DFT results

Calculations on rubidium lithium zinc sulfide (RbLiZnS2) (C2/c, no. 15) (+3% biaxial strain in the (100) plane) with r2SCAN yield a static k value of 9.6.
With PBEsol, we obtain for Al3BN2P2 (Pm) (remark: without LO-TO splitting) a highest-frequency Γ mode without LO–TO splitting of 819 cm-1.
With MACE-MPA-0 (machine-learned potential), we obtain for potassium silver oxide (K3AgO2) (Ibam, no. 72) (remark: without LO-TO splitting) a highest-frequency Γ mode without LO–TO splitting of 388 cm-1.
Calculations on Cs4KCuO2Se (P4/mmm, no. 123) with MACE-MPA-0+D3(BJ) (machine-learned potential) (remark: without LO-TO splitting) yield a highest-frequency Γ mode without LO–TO splitting of 621 cm-1.
With r2SCAN, we obtain for scandium indium gallium nitride (ScInGaN3) (P3m1, no. 156) (at 12 GPa) a ΔV/V of -5.009 %.
Calculations on calcium tin selenide (CaSnSe2) (R-3m, no. 166) with PET-OMAD-S (machine-learned potential) yield a mean atomic volume of 26.3 A^3/atom.
Calculations on GeO2 (Cmc21, no. 36) with DD-RSH-CAM+SOC yield a theoretical electronic band gap of 7.19 eV. As measured, GeO2 (rutile, P42/mnm) has a band gap of 4.68 eV.
With r²SCAN+rVV10, we obtain for VIr2Ni2 (C2/m) a formation enthalpy of -0.25 eV/atom.
With r2SCAN, we obtain for Ti2TaAl5 intermetallic (Pmmm, no. 47) a N(E) within ~0.2 eV of E_F of 0.369 states/eV per atom.
With HISS+SOC, we obtain for Li5Ni intermetallic (P-62m, no. 189) (remark: without LO-TO splitting) a highest-frequency Γ mode without LO–TO splitting of 428 cm-1.
With HSE06, we obtain for Au3Ag2 intermetallic (C2/m, no. 12) (+2.4% biaxial strain in the (001) plane) (remark: doubtful) a strain energy per atom of 6.533 meV per atom.
With PBEsol, we obtain for CuTiGe (I4/mmm) (remark: without LO-TO splitting) a highest-frequency Γ mode without LO–TO splitting of 295 cm-1.
Calculations on CsTaOBrF3 (P1, no. 1) with r²SCAN+D3(BJ) yield a formation enthalpy of -3.03 eV/atom.
With PBEsol, we obtain for strontium mercury indium germanide (SrHgIn2Ge) (I4mm, no. 107) (-2.4% biaxial strain in the (110) plane) a N(E) within ~0.2 eV of E_F of 0.304 states/eV per atom, a strain energy per atom of 5.517 meV per atom and a mean in-plane stress σ_∥ (positive = tensile) of -1.613 GPa.
With r2SCAN, we obtain for Si2CSn (Fmm2, no. 42) (+3% biaxial strain in the (010) plane, other dimensions held) a strain energy per atom of 24.76 meV per atom and a mean in-plane stress σ_∥ (positive = tensile) of 6.597 GPa.
With AM05, we obtain for Ga5P4As (R3m, no. 160) (remark: doubtful) an effective mass of electrons of 0.19 mₑ.
With r2SCAN, we obtain for iridium rhodium zinc silicide (IrRhZn4Si2) (P-6m2, no. 187) a N(E) within ~0.2 eV of E_F of 0.168 states/eV per atom.
With PBEsol, we obtain for NbCo4Ga intermetallic (F-43m, no. 216) a minimum optical phonon frequency ω_min at the Γ point (imaginary modes negative) of -59.13 cm-1.
Calculations on In3GaNAs3 (R3m, no. 160) with MACE-MPA-0 (machine-learned potential) yield a mean atomic volume of 25.0 A^3/atom.
Calculations on MgSiAs2 (Pna21, no. 33) with r2SCAN yield a minimum optical phonon frequency ω_min at the Γ point (imaginary modes negative) of 66.22 cm-1, a direction-averaged optical dielectric constant of 8.591 and a long-wavelength index of refraction (isotropic average) of 2.931.
Calculations on Zr3Ga intermetallic (Pm-3n, no. 223) (on the lattice of Ti3Ga) with MS2 yield a N(E) within ~0.2 eV of E_F of 0.998 states/eV per atom.
Calculations on Tl4H4TeSe3 (P1, no. 1) with SevenNet-l3i5+D3(BJ) (machine-learned potential) (remark: doubtful) yield a formation enthalpy of -0.08 eV/atom.
With rigid-ion Morse (force field), we obtain for ZnSnO3 (C2/m) a polycrystalline shear modulus in the Voigt-Reuss-Hill approximation of 55.35 GPa, a Hill Young's modulus E_H of 147.8 GPa, a polycrystalline Poisson's ratio ν (Hill average) of 0.335, a polycrystalline longitudinal sound velocity of 5.926 km s⁻¹, a v_t (polycrystal) of 2.950 km s⁻¹ and a Θ_D (elastic) of 429.1 K.
With N12-SX, we obtain for Ga7P4Sb3 (R3m, no. 160) a theoretical electronic band gap of 0.40 eV.